## β-NbNO, -1.5% axial strain in the [001] direction
DFT-PBE results
elastic strain energy: 2.965 meV/atom
uniaxial stress σ (positive in tension): -5.583 GPa

## TaNb2CP2 (space group Cm, monoclinic)
DFT-PBE results
ρ: 8.325 g cm⁻³
average nearest-neighbor distance ⟨d_NN⟩: 2.352 angstrom
a-axis lattice constant: 8.703 angstrom
b: 3.227 angstrom
cell length c: 6.411 angstrom
cell angle beta (conventional cell): 102.5 degrees